First-principles data

crystal, system, method, remark, ¹⁷O QCC (C_Q) [MHz]
a-InGaZnO4 model prepared by cooling at 270 K/ps, "O atom (bonded to 1 In, 1 Ga and 1 Zn at 1.79 to 2.07 Å), undefected host, quenched structure no. 4", HSE06 on r²SCAN geometries, such values missed their lab check; a learned potential made the glass, 6.03